Task: estimate the r²SCAN with half a core hole result for an O atom (of a hydroxyl; neighbours Ga at 1.89 Å (which has 5 O), In at 2.08 Å (5 O); H at 1.013 Å; 1.01 Å from the defect) at interstitial H (charge +1; as a hydroxyl; nearest metals Ga at 2.5 Å, In at 2.6 Å, In at 2.7 Å, In at 2.9 Å and Ga at 2.9 Å) in amorphous form of InGaZnO4 (remark: such values missed their lab check; a learned potential made the glass; includes a lasting rearrangement of the glass).
Answer: shift in the O K-edge absorption threshold with respect to the same atom without the defect 1.49 eV and O K-edge NEXAFS centroid shift referenced to the same atom without the defect 1.63 eV